DFT results

| Crystal | System | Method | Remark | Result |
|---|---|---|---|---|
| Ti diffusion along the (20-21)[1-210] symmetric tilt grain boundary in hcp Ru | - | DFT-r2SCAN | this method missed its lab check | substitutional titanium energy relative to the most stable titanium state there 0.00 eV; relative energy of the substitutional Ti–vacancy pair on Ru sites, referenced to the most stable Ti state there 1.39 eV |
| Ti diffusion along the coincidence interface of Rh(111) with Ta-terminated WC-type TaN(0001) | matched at 16:13 surface cells, rotated by 13.9°, TaN strained by 1.5% and 1.5% | DFT-r2SCAN | this method missed its lab check; an idealized interface | substitutional titanium energy relative to the most stable titanium state there 0.00 eV; relative energy of the substitutional Ti–vacancy pair on Rh sites, referenced to the most stable Ti state there 1.26 eV |